| compound | symmetry | theory | remark | energy of mixing from Ir and Cu in the Fm-3m structure [meV/atom] |
|---|---|---|---|---|
| Cu3Ir | #221 | r2SCAN meta-GGA | doubtful | 100.1 |